Simulation summary

| crystal | space group | theory | remark | energy relative to the face-centred cubic (fcc) structure [meV atom⁻¹] |
|---|---|---|---|---|
| Pt | Im-3m | revPBE | doubtful | 81.09 |
| hexagonal close-packed Al | - | PET-OMat-S (machine-learned potential) | - | 31.84 |
| hcp Ni | P63/mmc | PBEsol | doubtful: it includes the strain energy of another functional's geometry | 27.78 |